DFT results

* pristine W(110), reaction MoCl5 → MoCl4* + Cl* at a full inhibitor layer of pinacolborane (bound by HBpin → BC6H12O2* + ½ H2; 2.7 per nm²), 1.48 nm² slab cell, gas phase at 10 Pa: transition-state theory on r2SCAN+rVV10 (remark: not checked against measurements; each molecule is taken to wait as the bound ion; from a constrained structure, not a true saddle; the inhibitors move aside, over an unknown barrier; the rate leaves out the wait in a deeper state, so may be far too fast; the top may be a constrained point on the way into the layer; with estimated vibrations) lg(k_rev/s⁻¹), T = 400 °C -7.4, log10 γ (γ = reaction probability per collision) at 400 °C 0.0
* pristine Ru(0001), tricarbonyl(trimethylenemethane)ruthenium adsorbed on a full inhibitor layer of pinacolborane (bound by HBpin → BC6H12O2* + ½ H2; 2.5 per nm²), less one molecule per cell,, cell footprint 1.57 nm²: transition-state theory on rev-vdW-DF2//r2SCAN+rVV10 (remark: not checked against measurements; with estimated vibrations) k_B T² d ln k_des/dT for molecular desorption at 250 °C 3.46 eV, lg(k_des/s⁻¹), molecular desorption, T = 150 °C -23.0, lg(k_des/s⁻¹), molecular desorption, T = 250 °C -15.1, lg(k_des/s⁻¹), molecular desorption, T = 350 °C -9.8
* a-SiO₂ (4.1 OH/nm²), reaction O-H* + Mo(NMe2)4 → O-Mo(NMe2)3* + HNMe2 (Mo(NMe2)4 = tetrakis(dimethylamido)molybdenum) at a full inhibitor layer of bis(dimethylamino)dimethylsilane (bound by SiMe2(NMe2)2 + H* → SiC4H12N* + C2H7N; 2.1 per nm²), cell footprint 1.45 nm²: rev-vdW-DF2//r2SCAN+rVV10 (remark: not checked against measurements; one patch of a glass that a learned potential made; the slab has a lower form) reaction energy to the adsorbed products, relative to the separated reactants 0.08 eV, ΔE_rxn (separated reactants → separated products) 0.46 eV
* a-HfO₂ (6.7 OH/nm²), reaction Si(nPr)Cl3 → Si(nPr)Cl2* + Cl* (Si(nPr)Cl3 = trichloro(propyl)silane), cell footprint 1.19 nm²: optB88-vdW//r2SCAN+rVV10 (remark: not checked against measurements; one patch of a glass that a learned potential made; other bonds change too) reaction energy to the adsorbed products, relative to the separated reactants -1.67 eV
* pristine TiN(100), Si2Cl6 adsorbed on a full inhibitor layer of butanethiol (bound by BuSH → C4H9S* + ½ H2; 5.6 per nm²), less one molecule per cell,, 1.78 nm² slab cell, gas phase at 10 Pa: transition-state theory on optB88-vdW//r2SCAN+rVV10 (remark: not checked against measurements; the reference layer relaxed to a lower form; with estimated vibrations) log10 of the equilibrium site occupancy (fraction of sites) by the intact molecule at 400 °C, neglecting reactions -9.2
* pristine Cu(111), reaction Si(NCO)4 → Si(NCO)3* + NCO* at a full inhibitor layer of butanethiol (bound by BuSH → C4H9S* + ½ H2; 6.1 per nm²), less one molecule per cell,, 1.48 nm² slab cell, gas phase at 10 Pa: transition-state theory on rev-vdW-DF2//r2SCAN+rVV10 (remark: not checked against measurements; a higher saddle may lie on the way; from a constrained structure, not a true saddle; the product can fall back, so it assumes a further step that takes 1 s; with estimated vibrations) base-10 logarithm of the per-site net rate in s⁻¹ at 150 °C, assuming no competing reactions -32.6, base-10 logarithm of the per-site net rate in s⁻¹ at 250 °C, assuming no competing reactions -29.2, base-10 logarithm of the per-site net rate in s⁻¹ at 350 °C, assuming no competing reactions -26.8